a-InGaZnO₄ model prepared by cooling at 3 K/ps, Zn atom (neighbours O at 2.02, 2.05, 2.06, 2.07 and 2.10 Å; nearest metal Zn at 2.78 Å), melt-quench model no. 3, without defects / DFT (r2SCAN) (remark: not checked against measurements; a learned potential made the glass) / initial-state zinc 1s core-electron binding energy minus its mean value in the film without defects: -0.27 eV